Computed values

r²SCAN-D4/SMD//B3LYP-D4 run on the aqueous cleavage of the Si-F bond of Si(OH)3-F by water (helped by H3PO4), 3 further explicit waters, etchant at 1 mol/L, associative path (remark: this method missed its lab check) finished: ΔG for forming the first intermediate, an adduct, from the separate reactants at 25 °C = 30.9 kJ mol⁻¹, relative Gibbs energy of the post-reaction complex (25 °C, separated reactants as zero) = 20.1 kJ mol⁻¹
PBE0-D3(BJ)/SMD//B3LYP-D4 run on Si-O scission by HF with H3PO4 (aqueous, SiO2 modeled as the cluster Si(OSiH3)(OH)F-OSiH3), 3 further explicit waters, etchant at 1 mol/L, its parts already together, associative path (remark: this method missed its lab check; a structure keeps a stray imaginary mode) finished: ΔG for forming the first intermediate, an adduct, from the separate reactants at 25 °C = 28.9 kJ mol⁻¹
ωB97M-V/SMD//B3LYP-D4 run on the aqueous cleavage of the Ga-N bond of Ga(OH)2(H2O)-NHGa(OH)2(H2O) (a cluster model of GaN) by HF2⁻, 3 further explicit waters, etchant at 1 mol/L, a path on which the metal first binds the new group (remark: this method missed its lab check; includes the metal's uptake of water; the metal may hold too few waters; forms with a further bridge, which can be much lower, were left out) finished: ΔG for forming the first intermediate, with the bond unbroken and a new non-water ligand on the metal, from the separate reactants at 25 °C = -22.6 kJ mol⁻¹, relative free energy ΔG of transition state 2 (Ga–F bond making accompanied by 2 H transfers) at 25 °C with the separated reactants taken as zero = -11.2 kJ mol⁻¹, ΔG(TS3, Ga–N cleavage) vs. separated reactants at 25 °C = 14.3 kJ mol⁻¹
ωB97M-V/SMD//B3LYP-D4 run on wet-etch step in which HF and H3O⁺ in water jointly break the Zr-O bond of the ZrO2 cluster model Zr(OH)3-OZr(OH)3, 3 further explicit waters, etchant at 1 mol/L, its parts already together, a path on which the metal first binds the new group (remark: this method missed its lab check; includes the metal's uptake of water; the metal may hold too few waters; forms with a further bridge, which can be much lower, were left out) finished: ΔG for forming the first intermediate, with the bond unbroken and a new non-water ligand on the metal, from the separate reactants at 25 °C = -177.6 kJ mol⁻¹, Gibbs free energy of TS2 (2 H transfers) relative to the separated reactants at 25 °C = -136.0 kJ mol⁻¹, ΔG(separated reactants → Int2) at 25 °C, with the bond still intact and a new ligand other than water on the metal = -182.1 kJ mol⁻¹, ΔG(TS3, Zr–O cleavage) vs. separated reactants at 25 °C = -132.2 kJ mol⁻¹
LC-ωPBE-D3(BJ)/SMD//B3LYP-D4 run on cleavage of the Si–O bond by aqueous F⁻ in the SiF3-OSiH3 cluster model of SiO2, 6 further explicit waters, etchant at 1 mol/L, associative path (remark: this method missed its lab check) finished: ΔG for forming the first intermediate, an adduct, from the separate reactants at 25 °C = -32.5 kJ mol⁻¹, Gibbs free energy change ΔG on going from the separated reactants to the second TS (Si–O bond formation) at 25 °C = -13.1 kJ mol⁻¹, ΔG of the second intermediate vs. separated reactants (adduct, 25 °C) = -37.8 kJ mol⁻¹, Gibbs energy of the third reaction intermediate (adduct) minus the summed Gibbs energies of the individual reactants at 25 °C = -19.5 kJ mol⁻¹, ΔG of adduct intermediate IM4 with respect to the separate reactants at 25 °C = -19.9 kJ mol⁻¹, free energy of TS5 (Si-O bond breaking) at 25 °C with respect to the separated reactants = -3.1 kJ mol⁻¹
ωB97M-V/C-PCM//B3LYP-D4 run on aqueous-phase germanium–silicon bond oxidation of Ge(OSiH3)2(SiH3)-SiH3 (a model cluster for SiGe covered by its native oxide) with H2O2 as the oxidant, 3 further explicit waters, etchant at 1 mol/L, multistep oxidation (remark: this method missed its lab check) finished: G_rel of the first intermediate (uncleaved bond) at 25 °C, referenced to the free reactants = 87.6 kJ mol⁻¹, ΔG(INT2) vs. separated reactants (bond broken, site left vacant, 25 °C) = 57.2 kJ mol⁻¹, Gibbs energy of the third transition state relative to the separated reactants (Ge-O forms, O-O breaks and 2 H transfers, 25 °C) = 89.4 kJ/mol
ωB97M-V/C-PCM//B3LYP-D4 run on ring opening of SiF2O(SiH2O)2 (a cluster model for strained SiO2) by H3PO4 in water at the Si–O bond of SiF2-O, 3 further explicit waters, etchant at 1 mol/L, associative path (remark: this method missed its lab check) finished: ΔG for forming the first intermediate, an adduct, from the separate reactants at 25 °C = 33.3 kJ mol⁻¹
r²SCAN-D4/SMD//B3LYP-D4 run on Ge–Cl bond cleavage in Ge(OH)3-Cl by H3PO4 in aqueous solution, 3 further explicit waters, etchant at 1 mol/L, associative path (remark: this method missed its lab check) finished: ΔG for forming the first intermediate, an adduct, from the separate reactants at 25 °C = -8.8 kJ mol⁻¹